Computed values

Within r2SCANh, Bi4GeSe7 in P-3m1 is found to have a formation energy per atom of -0.37 eV atom⁻¹. RbMn2Te4 in P2/m was studied in r²SCAN, where its formation energy per atom equals -0.61 eV atom⁻¹.